Computed values

At the r²SCANh level, lawrencite (Cl2Fe) shows a formation energy from the elements of -1.3 eV per atom. Measurements on it find a formation enthalpy of -341.79 kJ/mol (298.15 K). According to DFT-r2SCAN, H2Mg7O16Si4 (C2) has an incompressibility of 146 GPa. As measured, Mg1.75SiH0.5O4 (alloy, hydrous wadsleyite, Imma) has a bulk modulus of 153 GPa (single crystal, isothermal, K' fixed at 4, high-pressure X-ray diffraction). At the SCAN level, K2Mg(CO3)2 (R-3m) shows a computed min. direct gap of 4.88 eV. At the RPBE level, spinel-type C4HgK2N4 shows a formation energy from the elements of 0.0 eV per atom. As measured, C4HgK2N4 (Fd-3m) has a formation enthalpy of -32.2 kJ/mol. According to DFT-r2SCAN, anglesite (PbSO4) (Pnma) has a volume of 13 Å^3/atom. At the DFT-PBEsol level, α-BeH2 shows a modulus of elasticity in shear (isotropic) of 27.9 GPa, a Young's modulus (isotropic average) of 62.9 GPa, a Poisson's ratio of a randomly oriented polycrystal of 0.128, a single-crystal elastic constant C11 of 55.0 GPa, a single-crystal elastic constant C12 of 3.0 GPa and a single-crystal elastic constant C13 of 3.5 GPa. According to HSEsol, BeBr2 (Ibam) has a computed energy gap of 6.4 eV. According to HSEsol, B3 AlAs has a Debye temperature TD of 402 K. Experimentally, AlAs (F-43m) has a Debye temperature of 417 K (cubic, 300 K).